Computed values

r2SCAN ΔSCF on r2SCAN+rVV10 geometries gives a surface W atom (bonded to H and 10 W; level with the adsorbate-free surface's top heavy atom; one of 3 alike) beside reacted H2 (split into 2 × H (on W)) on pristine tungsten (110) substrate (coverage 0.88 × 10¹⁴ cm⁻²) (remark: its lab check passed, but had no case like this; other products may be lower) a W 4f7/2 binding energy (referenced to the Fermi level, calibrated to one measured line) of 31.22 eV, a tungsten 4f7/2 core-electron binding energy shift (ΔCEBE) from the same level in the substrate of -0.18 eV, an initial-state part of BE(W 4f7/2) − BE(substrate W 4f7/2) of 0.02 eV and a final-state term of ΔE_B(W 4f7/2) relative to the substrate peak of -0.20 eV.
a collision-limit estimate on r2SCAN-D4//PBE0-D3(BJ) with Lindemann falloff predicts that the gas-phase reaction CH3CCC(CH3)O → CH3C(O)CCCH2 + H (remark: not checked against measurements) has a log10(k_max / s⁻¹) at 300 °C in 100 Pa N2, with k_max an upper bound on the rate constant of -14.8.